Computed values

Task: estimate the r2SCAN result for CaGa4O7 (C2/c, no. 15).
Answer: vibrational free energy at 50 K 70 meV per atom, vibrational free energy at 100 K 68 meV per atom, vibrational free energy at 200 K 58 meV per atom, vibrational free energy at 298 K 42 meV per atom, vibrational free energy at 600 K -45 meV per atom and vibrational free energy at 1000 K -214 meV per atom

Task: estimate the r2SCAN+rVV10 result for SCl2 (P2_12_12_1, no. 19).
Answer: vibrational free energy at 50 K 34 meV per atom, vibrational free energy at 100 K 28 meV per atom, vibrational free energy at 200 K 5 meV per atom, vibrational free energy at 298 K -29 meV per atom, vibrational free energy at 600 K -173 meV per atom and vibrational free energy at 1000 K -423 meV per atom

Q: What does r2SCAN give for CdZn3O4 (Pmn21)?
A: The vibrational free energy at 50 K is 56 meV per atom, the vibrational free energy at 100 K is 53 meV per atom, the vibrational free energy at 200 K is 41 meV per atom, the vibrational free energy at 298 K is 20 meV per atom, the vibrational free energy at 600 K is -81 meV per atom and the vibrational free energy at 1000 K is -272 meV per atom.

Q: What does r2SCAN give for Na4Ga3Ge3O12Br (P-43n, no. 218)?
A: The vibrational free energy at 50 K is 66 meV per atom, the vibrational free energy at 100 K is 63 meV per atom, the vibrational free energy at 200 K is 52 meV per atom, the vibrational free energy at 298 K is 32 meV per atom, the vibrational free energy at 600 K is -64 meV per atom and the vibrational free energy at 1000 K is -246 meV per atom.

Task: estimate the r2SCAN+rVV10 result for TlSe-type TlInSe2.
Answer: vibrational free energy at 50 K 17 meV per atom, vibrational free energy at 100 K 8 meV per atom, vibrational free energy at 200 K -26 meV per atom, vibrational free energy at 298 K -70 meV per atom, vibrational free energy at 600 K -252 meV per atom and vibrational free energy at 1000 K -552 meV per atom

Q: What does r2SCAN+U give for Mg14CoMnO16 (P4/mmm)?
A: The vibrational free energy at 50 K is 71 meV per atom, the vibrational free energy at 100 K is 71 meV per atom, the vibrational free energy at 200 K is 66 meV per atom, the vibrational free energy at 298 K is 55 meV per atom, the vibrational free energy at 600 K is -16 meV per atom and the vibrational free energy at 1000 K is -165 meV per atom.

Task: estimate the r2SCAN result for Y2Sn5 (Pmmn, no. 59).
Answer: vibrational free energy at 50 K 20 meV per atom, vibrational free energy at 100 K 13 meV per atom, vibrational free energy at 200 K -14 meV per atom, vibrational free energy at 298 K -53 meV per atom, vibrational free energy at 600 K -216 meV per atom and vibrational free energy at 1000 K -493 meV per atom

Task: estimate the r2SCAN+rVV10 result for ZnIn2TeSe3 (P1, no. 1).
Answer: vibrational free energy at 50 K 23 meV per atom, vibrational free energy at 100 K 17 meV per atom, vibrational free energy at 200 K -8 meV per atom, vibrational free energy at 298 K -45 meV per atom, vibrational free energy at 600 K -201 meV per atom and vibrational free energy at 1000 K -469 meV per atom